DFT results

Ru_Ni at the CSL interface between NiAl(110) and bilayer graphene, 1 solute atom/1.04 nm², supercell matching 9:20 surface cells, rotation θ = 30°, ε(graphene) = 0.8%, -1.2%
functional: RPBE+D4
remark: not checked against measurements; an idealized interface, with no sites tried inside the graphene
energy of the solute at its most stable segregation site minus that on a substitutional site in bulk NiAl: 0.08 eV